monoclinic Ga₂O₃, manganese-on-gallium substitution, octahedral Ga site, charge +1, 3 unpaired electrons, no free-carrier scattering, 1e20 defects/cm³, 300 K, relaxation-time approximation by HSE06 (partly with r2SCAN force constants) + T-matrix and Boltzmann transport (remark: the same calculation in r2SCAN missed its lab check on dopants that give free carriers; the defect's scattering is probably a little low; leaves out scattering by the defect's spin or reorientation) -> upper cutoff frequency for 50% of the cumulative phonon thermal conductivity 2.2 THz, phonon mean free path Λ corresponding to a normalized cumulative thermal conductivity of 50% 77 nm